Calculated properties

Crystal	Functional	Zr-I distance in the transition state (breaking bond) [Å]	Magnitude of the transition state's imaginary frequency (rigid slab) [cm-1]	Net Bader charge on the adsorbate in the transition state [e]	Zero-point correction to the forward barrier [eV]
dissociation of adsorbed ZrI into adsorbed Zr and I on the Al-terminated (110) surface of D0₂₃-type ZrAl3	rev-vdW-DF2	4.33	21	-0.08	-0.01